[r²SCAN+rVV10] bare GaP(110), etch step (*P)2(*PH)GaCl → the surface without it + GaCl(g) (GaCl leaving; once the site has reacted with 1 HCl), 1.25 nm² cell: ZPE correction to ΔE_r to the separated products = -0.07 eV
[r²SCAN+rVV10] GaF₃(01-12) carrying one additional GaF₃ formula unit, ligand transfer F* + SiCl2(CH3)2 → Cl* + SiFCl(CH3)2, which hands Cl to the added Ga atom (originally bonded to 6 F), 2.01 nm² cell (remark: the product has a lower form): ΔZPE of reaction (separated reactants → separated products) = 0.00 eV
[r²SCAN+rVV10] amorphous Si2N2O with 1.7 NH2, 3.4 OH and 3.4 NH per nm², reaction NH2* + H2S → SH* + NH3 (surface group's replacement), 1.18 nm² cell (remark: its edge-sharing tetrahedra may be unusually reactive; one patch of a glass that a learned potential made): ΔZPE (separated reactants → separated products) = 0.07 eV
[r²SCAN+rVV10] α-cristobalite SiO₂(101) with single silanols (one OH per surface Si) at 4.9 per nm², reaction O-Ni(iPr-amd)* + H2 → O-NiH* + HiPr-amd (co-reactant's ligand exchange; following O-H* + Ni(iPr-amd)2 → O-Ni(iPr-amd)* + HiPr-amd; the grafted Ni is bonded to one O and one OH of the surface; iPr-amd = N,N'-diisopropylacetamidinato), 1.63 nm² cell (remark: the reference surface isn't in its lowest form; the reference surface relaxed to a lower form): ΔZPE of reaction (separated reactants → separated products) = 0.22 eV
[r²SCAN+rVV10] Ge(111):H (1 H per top Ge), etch step (*Ge)3GeF + HF(g) + NH3(g) → (*Ge)2GeF2 + *GeH + NH3(g) (HF breaking the Ge-Ge back bond, with NH3 as the proton's relay), 1.25 nm² cell: ΔZPE of reaction (isolated reactants to isolated products) = 0.00 eV
[r²SCAN+rVV10] F-covered monoclinic HfO₂(-111), 18.3 F atoms/nm², ligand transfer F* + Al(CH3)3 → CH3* + AlF(CH3)2, which hands CH3 to a top Hf atom (originally bonded to 5 F and 3 O; already with 1 CH3 in place of as many F), 1.31 nm² cell (remark: a surface atom is also pulled from its site; the product has a lower form; the starting surface has a lower form; the surface is metastable, as it has a lower form): ΔZPE of reaction (separated reactants → separated products) = 0.00 eV
[r²SCAN+rVV10] bare W(110), reaction Cu(acac)2 → Cu(acac)* + acac* (dissociative adsorption), 1.13 nm² cell (remark: other bonds change too): zero-point correction to ΔE_rxn, from the separated reactants to the product = -0.12 eV
[r²SCAN+rVV10] Si(100)-(2×1), with one Cl on each dimer atom, etch step (*Si)2(*SiCl)SiCl + Br(g) → Si-Br-Si, with the radical bridging the two atoms whose bond has parted (Br• breaking the Si-Si dimer bond), 1.18 nm² cell (remark: its electronic state is in doubt; other bonds change too; without the halogen atom's spin-orbit coupling): change in zero-point energy from the separated reactants to the product = 0.03 eV
[r²SCAN+rVV10] Si0.5Ge0.5(100)-(2×1), with one H on each dimer atom, etch step (*Si)2(*SiH)GeH → the surface without it + GeH2(g) (GeH2 leaving, with its neighbour's H), at the Ge that starts bonded to H at 1.54, Si at 2.40, Si at 2.41 and Si at 2.44 Å, whose 2.41 Å bond breaks, whose 2.40 Å bond breaks, whose 2.44 Å bond breaks, 1.22 nm² cell (remark: for the first to leave a perfect terrace; one random arrangement of the alloy; other bonds change too): ZPE correction to the reaction energy, separated products = -0.20 eV
[r²SCAN+rVV10] Ta(110) with 0.8 F per nm² on its terrace, etch step *TaOF + *F → TaOF2(g) (the Ta is an adatom, and takes F from the terrace), 1.23 nm² cell (remark: the open-shell product is less sure): ZPE correction to ΔE_r to the separated products = -0.03 eV
[r²SCAN+rVV10] otherwise bare GaN(10-10), reaction GaCl3(g) + NH2* → NH(GaCl2)* + HCl(g) (exchange with a surface group; the two bonds swap partners) at a surface Ga atom, a neighbouring N bears H, 1.32 nm² cell (remark: other bonds change too): ΔZPE of reaction (separated reactants → separated products) = -0.13 eV
[r²SCAN+rVV10] (111)-oriented CaF₂ surface, ligand transfer F* + HBr → Br* + HF, which hands Br to a top Ca atom (originally bonded to 7 F), 1.52 nm² cell: ΔZPE of reaction (separated reactants → separated products) = 0.07 eV
[r²SCAN+rVV10] H-terminated AlN(0001) apart from the reaction site, reaction GaCl(g) + NH2* → NH(GaHCl)* (insertion in a surface bond) at a surface Al atom, H on three top atoms in four, a neighbouring Al bears H, 1.00 nm² cell (remark: other bonds change too; the surface rearranged as it relaxed): zero-point correction to ΔE_rxn, from the separated reactants to the product = -0.09 eV
[r²SCAN+rVV10] adsorbate-free InP(110), etch step (*F)(*P)(*PF)2InF2 → the surface without it + InF3(g) (InF3 leaving; once the site has reacted with 3 F2), 1.47 nm² cell (remark: other bonds change too): ZPE correction to ΔE_r to the separated products = -0.04 eV
[r²SCAN+rVV10] fluorinated α-Al2O3(0001), with 10.2 F per nm², ligand transfer F* + AlCl(CH3)2 → CH3* + AlFCl(CH3), which hands CH3 to a top Al atom (originally bonded to 2 O and 2 F; already with 2 CH3 in place of as many F), 1.37 nm² cell (remark: other bonds change too; the product has a lower form; the starting surface has a lower form): ΔZPE of reaction (separated reactants → separated products) = 0.02 eV
[r²SCAN+rVV10] adsorbate-free GaSb(110), etch step *SbH2 + *SbH → *Sb + SbH3(g) (SbH3 forming from SbH2 and a neighbouring SbH; once the site has reacted with 3 HBr), 1.58 nm² cell (remark: other bonds change too; the initial surface may have a lower form): ZPE correction to the reaction energy, separated products = -0.04 eV